formula	space group	theory	result
AgHf2TeO8	Cmmm	r²SCAN	electrons per atom (filled shells, Ag 4d) 9.4; band centre from the valence band top (filled shells, Ag 4d) -2.97 eV; electrons per atom (filled shells, Hf 5d) 1.7; band centre from the valence band top (filled shells, Hf 5d) -4.21 eV; electrons per atom (filled shells, Te 5s) 0.7; band centre from the valence band top (filled shells, Te 5s) -10.41 eV
In₄Au₆Ba	No. 174	r²SCAN	electrons per atom (filled shells, In 5p) 2.3; band centre from the Fermi level (filled shells, In 5p) -3.49 eV
TiSc	No. 59	r²SCAN	electrons per atom (filled shells, Sc 3d) 1.9; band centre from the Fermi level (filled shells, Sc 3d) -0.96 eV; electrons per atom (filled shells, Ti 3d) 2.9; band centre from the Fermi level (filled shells, Ti 3d) -1.08 eV
PtPd₃Ca₄	No. 123	r²SCAN	electrons per atom (filled shells, Pd 4d) 9.7; band centre from the Fermi level (filled shells, Pd 4d) -2.63 eV; electrons per atom (filled shells, Pt 5d) 9.5; band centre from the Fermi level (filled shells, Pt 5d) -2.76 eV
ScPd2Al4	Pnma	r²SCAN	electrons per atom (filled shells, Sc 3d) 1.9; band centre from the Fermi level (filled shells, Sc 3d) -1.82 eV; electrons per atom (filled shells, Pd 4d) 9.3; band centre from the Fermi level (filled shells, Pd 4d) -4.30 eV; electrons per atom (filled shells, Al 3p) 2.2; band centre from the Fermi level (filled shells, Al 3p) -3.42 eV
Ga₆CuCa	No. 123	r²SCAN	electrons per atom (filled shells, Cu 3d) 9.7; band centre from the Fermi level (filled shells, Cu 3d) -3.91 eV; electrons per atom (filled shells, Ga 4s) 1.1; band centre from the Fermi level (filled shells, Ga 4s) -6.87 eV; electrons per atom (filled shells, Ga 4p) 2.3; band centre from the Fermi level (filled shells, Ga 4p) -3.79 eV
Na2ErYTe4	P2/m	r2SCAN+rVV10	electrons per atom (filled shells, Er 5d) 1.9; electrons per atom (filled shells, Y 4d) 1.8; electrons per atom (filled shells, Te 5s) 1.7; band centre from the valence band top (filled shells, Te 5s) -10.33 eV; electrons per atom (filled shells, Te 5p) 4.8; band centre from the valence band top (filled shells, Te 5p) -1.89 eV
Pt₃Rh₂	No. 139	r²SCAN	electrons per atom (filled shells, Rh 4d) 8.1; band centre from the Fermi level (filled shells, Rh 4d) -2.91 eV; electrons per atom (filled shells, Pt 5d) 8.9; band centre from the Fermi level (filled shells, Pt 5d) -3.69 eV
LiCs₂SbCl₆	No. 225	r2SCAN+rVV10	electrons per atom (filled shells, Cs 5p) 6.0; band centre from the valence band top (filled shells, Cs 5p) -6.94 eV; electrons per atom (filled shells, Sb 5s) 2.0; band centre from the valence band top (filled shells, Sb 5s) -7.08 eV; electrons per atom (filled shells, Sb 5p) 1.9; electrons per atom (filled shells, Cl 3p) 5.6
K2Au(HF2)F4	P-1	r²SCAN	electrons per atom (filled shells, F 2p) 5.6; band centre from the valence band top (filled shells, F 2p) -2.07 eV
Ta2RuPt	C2/m	r²SCAN	electrons per atom (filled shells, Ta 5d) 3.9; band centre from the Fermi level (filled shells, Ta 5d) -2.90 eV; electrons per atom (filled shells, Ru 4d) 7.3; band centre from the Fermi level (filled shells, Ru 4d) -2.90 eV; electrons per atom (filled shells, Pt 5d) 8.8; band centre from the Fermi level (filled shells, Pt 5d) -4.43 eV
AlScO₃	No. 148	r²SCAN	electrons per atom (filled shells, Sc 3d) 1.2; band centre from the valence band top (filled shells, Sc 3d) -2.39 eV; electrons per atom (filled shells, Al 3p) 0.6; band centre from the valence band top (filled shells, Al 3p) -3.26 eV; electrons per atom (filled shells, O 2p) 5.1; band centre from the valence band top (filled shells, O 2p) -1.96 eV
Sn₂AuPd₂	No. 164	r²SCAN	electrons per atom (filled shells, Pd 4d) 9.4; band centre from the Fermi level (filled shells, Pd 4d) -3.39 eV; electrons per atom (filled shells, Au 5d) 9.7; band centre from the Fermi level (filled shells, Au 5d) -4.34 eV; electrons per atom (filled shells, Sn 5s) 1.5; band centre from the Fermi level (filled shells, Sn 5s) -7.52 eV
ZrPbO₃	No. 99	r²SCAN	electrons per atom (filled shells, Pb 6s) 1.9; band centre from the valence band top (filled shells, Pb 6s) -5.76 eV; electrons per atom (filled shells, Pb 6p) 0.9; band centre from the valence band top (filled shells, Pb 6p) -2.94 eV; electrons per atom (filled shells, Zr 4d) 1.8; band centre from the valence band top (filled shells, Zr 4d) -3.21 eV
Ra₄KF₁₀	No. 87	r²SCAN	electrons per atom (filled shells, K 3p) 6.0; band centre from the Fermi level (filled shells, K 3p) -9.24 eV; electrons per atom (filled shells, F 2p) 5.8; band centre from the Fermi level (filled shells, F 2p) -0.70 eV
Bi₂TmTl₃Se₆	No. 12	r2SCAN+rVV10	electrons per atom (filled shells, Tl 6s) 1.9; band centre from the valence band top (filled shells, Tl 6s) -4.74 eV; electrons per atom (filled shells, Tl 6p) 1.0; electrons per atom (filled shells, Tm 5d) 1.8; electrons per atom (filled shells, Bi 6s) 2.0; band centre from the valence band top (filled shells, Bi 6s) -10.44 eV